DFT results

Task: estimate the DFT-PBEsol result for tantalum substituted for tungsten at the (103)[010] symmetrical tilt grain boundary in C11b-structured WSi₂ (1.00 nm² per solute atom) (remark: not checked against measurements).
Answer: lowest segregation energy, referenced to a substitutional site in bulk WSi₂ (negative values favour segregation) -0.09 eV

Task: estimate the RPBE result for Ru replacing W at the coincidence heterointerface of the tetragonal polymorph of WSi₂, (110) face, and the Ti-terminated (111) face of TiN (1 solute per 0.71 nm², 4:9 surface unit cell match, twist angle 0.2°, TiN strain 1.2% and 0.4%) (remark: not checked against measurements; an idealized interface, with no sites tried inside the TiN).
Answer: lowest segregation energy, referenced to a substitutional site in bulk WSi₂ (negative values favour segregation) -1.19 eV